Simulation summary

formula  case  method  remark  ZPE correction to the forward barrier (H) [eV]  ZPE correction to the forward barrier (D) [eV]  ZPVE correction to the reverse reaction barrier with H [eV]  ΔZPE of the reverse barrier with deuterium [eV]  ΔE_ZPE (reaction, H) [eV]  zero-point vibrational energy (ZPVE) correction to the energy of reaction, deuterium case [eV]
Si_2O≡Si dangling bond near the Si(001)/SiO2 interface  1.2 Å into the Si from interface 1, total charge 0, reaction: Si-H → bare Si + H on a nearby anion  DFT (r2SCAN)  one path at one site in one model; the products have a lower arrangement; only H's modes are counted; the same calculation in HSE06 missed its lab check  -0.092  -0.065  -0.170  -0.120  0.078  0.055
silicon dangling bond back-bonded to three oxygen atoms near the interface of SiO2 with Si0.5Ge0.5(001) coherently strained to Si  3.6 Å into the amorphous SiO2 from interface 2, total charge 0, reaction: Si• + NH3 → Si-NH2 + H  DFT (r2SCAN)  one path at one site in one model; the bonds that change differ from those named; an end point may not be fully relaxed; more than one step, with one saddle converged; the products have a lower arrangement; only H's modes are counted; not checked against measurements  -0.262  -0.185  0.037  0.026  -0.299  -0.211